Computed values

crystal  symmetry  system  theory  remark  result
CuZn3Ga  Cmcm  (010) surface, 23.0 Å film  DFT-HSE06  -  calculated band gap 0.00 eV
Ni5O8  C2/m  (100) surface, 13.5 Å film  PET-OMat-S (machine-learned potential)  not the ground state  surface energy 0.78 J/m²